Computed values

HfGa$_{2}$BaO$_{6}$ in I$\bar{4}$2m; optB86b-vdW; electron band mass: 0.41 m_0
W3MoO12 in P4, -3% biaxial strain in the (001) plane, other dimensions held; r²SCAN+rVV10 (remark: doubtful); electron band mass: 0.30 m_0
ZrGeSi2O8 in P3m1; r²SCAN+rVV10; electron band mass: 0.70 m_0
TiO2 in Fm-3m, on the lattice of HfO2; r2SCAN meta-GGA; electron band mass: 1.05 m_0 [observed: unstrained TiO2 (anatase, I41/amd): electron mass = 1 m_e (approximate)]
Ga$_{5}$P$_{2}$As$_{2}$Sb in Cm, +2% biaxial strain in the (001) plane, other dimensions held; DFT (PBEsol) (remark: doubtful: the gap is so narrow that the bands may be inverted); electron band mass: 0.03 m_0
B$_{2}$AlP$_{2}$As in P3m1; DFT (PBE) (remark: doubtful); electron band mass: 0.38 m_0
wurtzite BN, +0.8% biaxial strain in the (11-20) plane; vdW-DF-cx; electron band mass: 0.42 m_0
Zr$_{2}$HfSiO$_{8}$ in Pmmm, at 7.5 GPa; mBJ; electron band mass: 0.76 m_0
half-Heusler CoTiSb, at 6 GPa; r²SCAN+rVV10; electron band mass: 1.92 m_0
cubic CaTiO3 in Pm-3m; DFT (PBEsol); electron band mass: 0.53 m_0
Sc2AlN3 in C2/m; DFT-LDA; electron band mass: 0.27 m_0
NbTaLi$_{2}$O$_{6}$ in R$\bar{3}$; mBJ; electron band mass: 0.79 m_0
Al$_{2}$GaScO$_{6}$ in R3; DFT (PBE); electron band mass: 0.45 m_0
ScAlO3 in R3c; DFT (PBEsol) (remark: doubtful); electron band mass: 6.15 m_0
Li$_{4}$GeCO$_{6}$ in C2, at 8 GPa; r2SCAN meta-GGA (remark: doubtful); electron band mass: 1.52 m_0
Pb$_{3}$GeSSe$_{2}$Te, isolated sheet, +1.5% uniaxial strain along a shortest lattice vector, other dimensions held; GLLB-SC; electron band mass: 0.18 m_0
IrLiCs$_{2}$C$_{6}$N$_{6}$ in Fm$\bar{3}$m; DFT-LDA; electron band mass: 0.54 m_0
SnPbTl$_{2}$ICl$_{5}$ in Pmmm; DFT (PBE); electron band mass: 0.26 m_0
Sr$_{3}$GeSe in P3m1; r2SCAN meta-GGA; electron band mass: 0.21 m_0
ordered In$_{0.25}$Ga$_{0.75}$N in Cm, +1% biaxial strain in the (100) plane, other dimensions held; DFT-LDA; electron band mass: 0.09 m_0
ZrHf$_{2}$S$_{6}$, isolated sheet, +0.75% biaxial strain in its plane; DFT (PBEsol) (remark: doubtful); electron band mass: 0.45 m_0
Y4AsO4Cl in P2/m, +1% uniaxial strain along [010], other dimensions held; DFT (PBE); electron band mass: 0.71 m_0
ordered Ge$_{0.125}$Si$_{0.875}$C in P3m1; GFN1-xTB (tight binding); electron band mass: 0.60 m_0
Pb2ZrHfO6 in R3m, +1.6% uniaxial strain along [0001]; GLLB-SC; electron band mass: 0.41 m_0